- Ga6 Se5 Te1, neutral missing Ga atom ($\mathrm{v_{Ga}}$) (next to 1 Ga, 2 Se and 1 Te) in a sheet, 36-atom cell: DFT-PBEsol ionization energy 5.45 eV
- Ba1 S3 Se1 (P2$_{1}$/m), (100) face, 16.3 Å film: DFT-PBEsol ionization energy 4.78 eV
- ordered Cd$_{0.5}$Zn$_{0.5}$Se$_{0.5}$Te$_{0.5}$ (P3m1), (11$\bar{2}$0) face, 4.3 Å film: DFT-PBEsol ionization energy 5.78 eV
- InS (P63/mmc), sheet, 2 layers: HSE06@PBE ionization energy 6.59 eV